First-principles data

PBEsol on HSE06 geometries predicts that interstitial Zr in diamond cubic Si (space group Fd-3m) (charge +2, spin 1, about C3v symmetry, nucleus: Zr with 10 Si at 2.52 to 2.85 Å, part of the defect and with the most spin) has a net spin on the atom (in its Voronoi cell) of 0.401 electrons.

r2SCAN on HSE06 geometries predicts that a vacant silicon site neighboring a fluorine atom occupying a carbon lattice site (VSi–FC) in 4H-silicon carbide (4H polytype, charge -2, spin 1/2, on the hexagonal site of Si and the quasi-cubic site of C, about C1 symmetry, nucleus: Si with 4 C at 1.83 to 1.92 Å, 1.83 Å from the atom with the most spin) has a net spin on the atom (in its Voronoi cell) of 0.007 electrons.